DFT results

crystal & symmetry & case & functional & remark & result \\
\hline
aqueous-phase oxidation of Si(SiH₃)F₂-SiH₃ (a model cluster for silicon) by ClO⁻ at the Si-Si bond & - & 3 further explicit waters, etchant at 1 mol/L, multistep oxidation & B3LYP-D4/C-PCM & this method missed its lab check; rough, as its top isn't a saddle & Gibbs free energy increase at 25 °C between the two points that define the ωB97M-V barrier 33.1 kJ/mol \\
a-InGaZnO₄ obtained at a quenching rate of 270 K ps⁻¹ & - & O atom (bonded to 2 In, 1 Ga and 1 Zn; to 2 In and 1 Zn without the defect; 3.88 Å from the defect) at an O vacancy (charge 0; the missing O was bonded to 2 In and 1 Zn; nearest metals Zn at 1.7 Å, In at 1.9 Å, In at 2.4 Å, Zn at 2.9 Å and Zn at 3.1 Å) & r2SCAN meta-GGA & such values missed their lab check; a learned potential made the glass & ¹⁷O quadrupolar coupling constant C_Q -2.12 MHz; quadrupolar asymmetry parameter η_Q 0.18 \\
fluorinated monoclinic ZrO2(-111), with 18.0 F per nm² & - & etch step *ZrF4 + *O + HF(g) + H2O(g) → *ZrF4-F + *O-H + H2O(g) (HF splitting its H-F bond over ZrF4 and O, with H2O as the proton's relay), at a site with one Zr that starts bonded to O at 1.97, O at 1.99, O at 2.24, F at 2.02, F at 2.07, F at 2.16 and F at 2.36 Å, 1.33 nm² cell & RPBE//r²SCAN+rVV10 & not checked against measurements; an adsorbed atom ends beneath the surface; other bonds change too; the surface is metastable, as it has a lower form & ΔE_rxn (separated reactants → separated products, best site found) 0.77 eV \\
aqueous equilibrium [AsO2(OH)2]⁻ + C3H4O4 ⇌ [As(C3H2O4)(OH)4]⁻ & - & ligand, in any protonation state: malonate & r²SCAN-D4/SMD//B3LYP-D4 with 12 explicit outer waters & not checked against measurements, and ωB97M-V/SMD's mean absolute error on binding constants is 1.8 log units & log K at 25 °C -6.2 \\
rupture of the silicon–oxygen bond of the low-k organosilicate model compound Si(CH₃)₃-OH by the HF₂⁻ anion in an aqueous medium & - & 3 further explicit waters, etchant at 1 mol/L, direct path with no adduct & PBE0-D3(BJ)/SMD//B3LYP-D4 & this method missed its lab check & ΔG‡(25 °C, largest rise from reactants or any earlier minimum) 85.6 kJ/mol; log10 of the Eyring rate constant per bond (s⁻¹) at 25 °C and 1 M etchant -2.2 \\
perovskite-phase LaYbO₃ & - & stress-free, space group Pnma, pseudocubic axes a ≤ b ≤ c, single domain at 0 K and fixed strain & r²SCAN+rVV10 with PBEsol's Born charges and ε∞ & - & static k-value in the a direction 27.9; b-axis static dielectric constant 27.9; ε_c(0) 34.7 \\
reaction Nb(CH3)3Cl2(g) + 19/2 SiHCl3(g) → NbSi2(s) + 3 SiCl3CH3(g) + 9/2 SiCl4(g) + 3 H2(g) + 7/2 HCl(g) & - & - & RPBE//rev-vdW-DF2 & this method missed its lab check, putting depositions too far uphill & ZPE-uncorrected reaction energy (electronic energies only) -0.97 eV; ΔG_rxn (200 °C, each gas at 1 bar) -2.32 eV; ΔG_rxn (300 °C, each gas at 1 bar) -2.58 eV; ΔG_rxn (400 °C, each gas at 1 bar) -2.83 eV \\
nickel monosilicide (NiSi) & Pnma, #62 & slip along [010] on the (001) plane, between atomic planes 0.93 Å apart, axes b < a < c & PBEsol on r²SCAN geometries & not checked against measurements & unstable stacking energy, atoms relaxed laterally as well as along the fault normal 1412 mJ/m² \\
β-Si3N4(0001) with 6.0 NH2 and 6.0 NH per nm² & - & band of the symmetric N-H stretch of hydrogen-bonded NH2 bonded to Si (one mode per cell) at the reacting site after the step Mo(CO)6 → Mo(CO)5* + CO, 1.5 nm² cell & rev-vdW-DF2 & such values missed their lab check in r2SCAN+rVV10; the product may have lower forms & ω_harm 3404 cm⁻¹ \\
the aqueous equilibrium [Ru(HO2)2(H2O)4]⁺ ⇌ [Ru(HO2)2(OH)(H2O)3] + H⁺ & - & ligand, in any protonation state: peroxide & LC-ωPBE-D3(BJ)/SMD//B3LYP-D4 with no outer waters and a literature proton hydration energy & the same calculation in ωB97M-V/SMD missed its lab check; the method's mean absolute error on like measurements is 4.1 log units & negative base-10 logarithm of the acid dissociation constant at 25 °C 9.5 \\
α-quartz silica & - & tellurium at the oxygen position, net spin 2 μB at charge +2 and 1 μB at charge +1, in a metastable form at charge +1 & DD-r²SCAN & such values missed their lab check & 0 K emission peak width (FWHM) for capture of a CBM electron by the +2 charge state 0.56 eV; emission linewidth at 0 K for hole capture by the +1 charge state 0.56 eV \\
loss of Br⁻ from CH₂Br on gas-phase electron attachment to leave neutral CH₂ & - & - & ωB97M-V//ωB97X-D3(BJ) & not checked against measurements & E_th (thermochemical, 0 K) 0.12 eV \\
gas-phase dissociative ionization e⁻ + Zr(CF3)(OMe)3 → Zr(OMe)3 + CF3⁺ + 2 e⁻ & - & - & B2GP-PLYP-D3(BJ)//ωB97X-D3(BJ) & not checked against measurements & E_th (thermochemical, 0 K) 12.32 eV \\
the reaction CH2NH2* → CH2* + NH2* on Mo(111) & - & - & optB88-vdW//rev-vdW-DF2 & not checked against measurements & surface reaction energy ΔE, each adsorbate in its own cell -0.79 eV \\
LaTe3 & Cmcm & r2SCAN structure, axes a < c < b & DFT (PBEsol) & without dispersion, so weakly bound layers or chains may lie too far apart & Sharvin conductance per unit area through the (111) plane 0.391 ×10¹⁵ S/m² \\
zincblende GeSi & F4̄3m, #216 & palladium at the silicon position & HSE06 hybrid DFT & a further charge may be stable & highest stable charge q 0.00 e; lowest stable charge state q -1 e \\
amorphous HfO2 with 6.7 OH per nm² & - & (cyclopentadienyl)tris(dimethylamido)hafnium adsorbed on a full inhibitor layer of bis(dimethylamino)dimethylsilane (bound by SiMe2(NMe2)2 + H* → SiC4H12N* + C2H7N; 1.7 per nm²), 1.19 nm² cell & ωB97M-V//r²SCAN+rVV10 & not checked against measurements; one patch of a glass that a learned potential made & molecular ΔE_ads (negative for binding) -0.93 eV \\
copper (Cu) & Fm3̄m, #225 & foreign In atom on the (100) crystal face, unreconstructed, with the step along [011], on the vicinal (9 -1 1) surface with terraces 11.4 Å wide, one In per 7.6 Å of step & r²SCAN+rVV10 on rescaled PBEsol geometries & not checked against measurements; the binding is too near zero to tell its sign & step binding energy (most stable step site vs. most stable terrace site, positive if the step is favored) 0.05 eV; change in step line energy upon In segregation from the terrace to the step edge -7 meV/Å; dilute-limit Boltzmann estimate of log10(best step site occupancy/best terrace site occupancy) at 25 °C 0.9; dilute-limit Boltzmann estimate of log10(best step site occupancy/best terrace site occupancy) at 200 °C 0.6; dilute-limit Boltzmann estimate of log10(best step site occupancy/best terrace site occupancy) at 400 °C 0.4 \\
the reactant complex of the gas-phase oxygen transfer Ru(PhEt) + N2O → RuO(PhEt) + N2 & - & triplet; PhEt: ethylbenzene & ωB97X-D3(BJ) & - & Ru–N distance for the extra bond between the two reactants 2.21 Å; Ru-N Mayer bond order (extra bond between the reactants) 0.42; net charge of the first reactant fragment from Hirshfeld population analysis 0.38 e; net spin population on the first reactant fragment 1.03 \\
surface reaction SiClI* → SiI* + Cl* on the Ni-terminated δ-Ni₂Si(100) surface (axes b < a < c) & - & - & optB88-vdW//rev-vdW-DF2 & not checked against measurements; an adsorbate has partly split; a bond is so stretched that an adsorbate may be little more than its pieces & surface reaction energy ΔE, each adsorbate in its own cell 0.11 eV \\
CH₃/Si(111) (1 ML, atop) & - & O atom (in CO2; bonded to C) of reacted CO2 (turned into C2H3O2 (with CH3 from the slab, on Si)), coverage 0.87 per nm² & r²SCAN+rVV10 & other products may be lower & bond length d(O-C) 1.21 Å; perpendicular height above the outermost heavy atom of the adsorbate-free substrate 0.8 Å \\
O in place of one Si atom 3.1 Å below the Si-terminated C54-TiSi2(111) surface & - & axes a < b < c, O relaxes off the site & r²SCAN+rVV10 on rescaled rev-vdW-DF2 geometries & the same calculation in rev-vdW-DF2 missed its lab check on pure metals; the clean surface is partly reconstructed & incorporation energy of O in place of Si (vs. gaseous H₂O less H₂ for O, crystalline Si for the removed atom) 1.32 eV; segregation energy ΔE_seg referenced to a like site 4.4 Å beneath the surface (negative values favour this site) -0.30 eV \\
the gas-phase reaction ZrBr4 + HF → ZrFBr3 + HBr & - & - & PBE0-D3(BJ) & - & absolute value of the TS imaginary frequency 495 cm⁻¹; breaking F-H bond length in the transition state 1.244 Å; breaking Zr-Br bond length in the transition state 2.855 Å; Br-H distance of the forming bond at the TS 1.611 Å; Zr-F distance of the forming bond at the TS 2.068 Å \\
amorphous InGaO_x (In/Ga = 1/1) & - & O atom (bonded to 3 In and 1 Ga; 3.45 Å from the defect) at an O vacancy holding one H (charge -1; as H on metal; the missing O was bonded to 3 In; nearest metals In at 1.7 Å, In at 1.9 Å, In at 2.4 Å, Ga at 3.4 Å and In at 3.4 Å) & r2SCAN meta-GGA & such values missed their lab check; a learned potential made the glass; metals trap two of the electrons, and in HSE06 such forms are almost never as stable as charge +1 & ¹⁷O quadrupolar coupling constant C_Q 3.13 MHz; quadrupolar asymmetry parameter η_Q 0.88 \\